DFT results

* RuOF4* → RuF4* + O* on Ru(0001) precovered with 11.8 F/nm², slab area 1.02 × 10⁻¹⁴ cm² per cell: rev-vdW-DF2 Ru-O distance in the transition state (breaking bond) 2.85 Å, magnitude of the transition state's imaginary frequency (rigid slab) 96 cm-1, net Bader charge on the adsorbate in the transition state -1.37 e, zero-point correction to the forward barrier 0.00 eV